First-principles data

Crystal; Symmetry; Theory; Calculated band gap [eV]; measured
Sb2SiO5; Cmc2_1, orthorhombic; DD-r2SCANH with spin-orbit coupling; 5.19; -
V2CH2; P-3m1, trigonal; DFT-r2SCAN; 0.00; -
LuWN3; C2/c, monoclinic; DFT-HSE06; 3.18; -
AgMg26Se26I; F-43m, cubic; HSEsol; 2.67; -
Ca2HfO4; Pbam, orthorhombic; DFT-r2SCAN; 4.39; -
MgZr2O5; Cmcm; DFT-HSE06; 6.10; -
tin(II) tungstate (SnWO4); I4_1/amd, tetragonal; DFT-HSE06; 3.47; SnWO4 (β (cubic), P213): band gap 2.7 eV (direct, approximate)
Ir2Pt2Cu; R-3m, rhombohedral; DFT-r2SCAN; 0.00; -